Ge (Fd-3m) with Zn on 0.781% of the Ge sites (3.4×10²⁰ cm⁻³), periodic array of neutral dopants, at the undoped r2SCAN lattice, no spin-orbit coupling, conduction band edge taken at L by r2SCAN (remark: not checked against measurements; the mass is rough, as the band is strongly mixed) → relative band velocity at E$_{F}$ (doped/undoped, with the dopant-array band-folding correction) 0.95
cubic ZnS (F-43m) with I on 1.56% of the S sites (4.0×10²⁰ cm⁻³), periodic array of neutral dopants, at the undoped r2SCAN lattice, no spin-orbit coupling by r2SCAN (remark: not checked against measurements) → relative band velocity at E$_{F}$ (doped/undoped, with the dopant-array band-folding correction) 0.99, Bloch character of the unfolded band at the Fermi energy 95 %, iodine admixture in the band at the Fermi energy 0.4 %, pre-doping band weight on the replaced atom at E$_{F}$ 0.9 %
MgZnO2 (Pmc21) with Zr on 6.25% of the Mg sites (1.3×10²¹ cm⁻³), ordered alloy, periodic array of neutral dopants, at the undoped r2SCAN lattice, no spin-orbit coupling by r2SCAN (remark: not checked against measurements) → relative band velocity at E$_{F}$ (doped/undoped, with the dopant-array band-folding correction) 0.98, Bloch character of the unfolded band at the Fermi energy 93 %, zirconium admixture in the band at the Fermi energy 2.4 %, pre-doping band weight on the replaced atom at E$_{F}$ 0.5 %
beryllium-doped P6₃mc ZnO with 1.39% substitution on the zinc sublattice (5.9×10²⁰ dopant atoms/cm³), periodic dopants in the neutral charge state, lattice vectors of the r2SCAN-relaxed undoped host, spin-orbit effects omitted by TASK on r2SCAN geometries (remark: not checked against measurements) → CB group velocity divided by that of the pristine host, corrected for supercell folding and taken at the level one electron per impurity atom would reach 0.99, spectral weight of the unfolded conduction band at the hypothetical E$_{F}$ for n = N$_{dopant}$ 99 %, beryllium admixture in the conduction band at the level reached if each dopant gave one electron 0.2 %, wavefunction weight of the undoped conduction band on the replaced atom, at the nominal Fermi level for one electron per impurity atom 0.7 %